Computed values

Within B3LYP-D4/C-PCM, the first transition state in the aqueous cleavage of the Si-H bond of SiH(SiH3)F-H (a cluster model of silicon) by HF (3 further explicit waters, etchant at 1 mol/L, associative path; at this point: Si-F forms and H transfer) is found to have a Si(central)–H(leaving) bond length of 1.478 Å, a magnitude of the imaginary vibrational frequency of 66 1/cm, an internuclear distance of the nascent Si–F bond of 2.424 Å and a bond angle between the attacking and departing groups of 78 °.

the product complex of the gas-phase ligand exchange MoH2(EtCp)2 + SiH2Cl2 → MoH(EtCp)2Cl + SiH3Cl (spin-zero state) was studied in ωB97X-D3(BJ), where its Si–H distance (bond formed in the reaction) equals 1.47 Å and its Si-H MBO (bond formed on reaction) equals 0.93.